{"compound": "CaSnF6", "space_group": "R-3, no. 148", "method": "r2SCAN meta-GGA", "mass density [g/cc]": 3.33, "formation energy ΔEcp relative to the most competing phases [meV/atom]": -90, "cohesive energy [eV atom⁻¹]": 4.62}
{"compound": "Y2Ge5(113) surface", "space_group": "Pmmn, no. 59", "method": "r2SCAN meta-GGA", "E_vac − EF [eV]": 3.97}
{"compound": "Ba6ZrNb4O18", "space_group": "R-3m, no. 166", "method": "HSE06 hybrid DFT", "mean atomic volume [Å³/atom]": 14.4}
{"compound": "Pr2Sn3Bi(151) surface", "space_group": "Cmmm, no. 65", "method": "r2SCAN meta-GGA", "surface energy γ [J/m²]": 0.76}
{"compound": "Zr4TiN5(101) surface", "space_group": "C2/m, no. 12", "method": "r2SCAN meta-GGA", "surface energy γ [J/m²]": 1.54}
{"compound": "NiRhAs6", "space_group": "Pmmn", "method": "r2SCAN meta-GGA", "net magnetization [μ_B/atom]": 0.00}
{"compound": "AgVF6", "space_group": "C2/m, no. 12", "method": "HSE06 hybrid DFT", "mean atomic volume [Å³/atom]": 18.1}
{"compound": "Cu2TeCl2", "space_group": "R3, no. 146", "method": "r²SCAN+rVV10", "mass density [g/cc]": 4.20, "formation energy ΔEcp relative to the most competing phases [meV/atom]": 71, "cohesive energy [eV atom⁻¹]": 3.14}
{"compound": "Mg2VN3", "space_group": "Cmc21", "system": "neutral N vacancy, N-rich", "method": "r2SCAN meta-GGA", "formation enthalpy [eV]": 3.46}
{"compound": "Hg2SeS", "space_group": "P3121", "method": "r2SCAN meta-GGA", "bulk elastic modulus [GPa]": 16}
{"compound": "Y2ScN3", "space_group": "C2/m, no. 12", "method": "HSE06 hybrid DFT", "net magnetization [μ_B/atom]": 0.00}
{"compound": "CaCu", "space_group": "Pnma, no. 62", "system": "non-spin-polarized", "method": "r²SCAN+rVV10", "mass density [g/cc]": 3.71, "cohesive energy [eV atom⁻¹]": 3.26, "electronic density of states at the Fermi level N(EF) [per eV per atom]": 0.48, "observed": "CaCu (α, Pnma): density = 3.52 g/cm³ (X-ray diffraction)"}